First-principles data

[SevenNet-0 (machine-learned potential)] Cr₃PtN [Pm3̄m, #221] (remark: not the ground state): V/N = 11.3 Å3/atom
[HISS] MgScPdNi [F4̄3m, #216]: elastic tensor component C44 = 43.88 GPa, Hill-averaged Poisson ratio = 0.362, longitudinal acoustic velocity (polycrystalline average) = 4.937 km/s, S-wave velocity of the polycrystalline material = 2.293 km/s, Debye temperature from elastic wave velocities = 305.6 K